Ba5SrLa2In8 (I4/mmm), +2% biaxial strain in the (100) plane, other dimensions held; PBEsol; density of states within about 0.4 eV of the Fermi level 0.747 states/eV per atom; energy relative to the unstrained cell 6.747 meV/atom; mean in-plane stress, positive in tension 1.500 GPa
TcPdO4 (P21/c); r²SCAN (remark: doubtful: a missing or small moment may come from starting with too little spin, or none); density of states within about 0.4 eV of the Fermi level 0.494 states/eV per atom
lanthanum yttrium silver oxide LaY₃Ag₄O₄ (I4mm), +2% (100) biaxial strain, out-of-plane dimension fixed; PBEsol; density of states within about 0.4 eV of the Fermi level 0.245 states/eV per atom; energy relative to the unstrained cell 7.523 meV/atom; mean in-plane stress, positive in tension 3.269 GPa
ZrSnSi₄CGe₅ (R3); r²SCAN; density of states within about 0.4 eV of the Fermi level 0.428 states/eV per atom